Computed values

Crystal, Method, Remark, ΔH_diss at 298 K [kJ mol⁻¹]
the gas-phase reaction [AlH2(OtBu)]2 → 2 AlH2(OtBu), ωB97M(2)//PBE0-D3(BJ), not checked against measurements, 255.9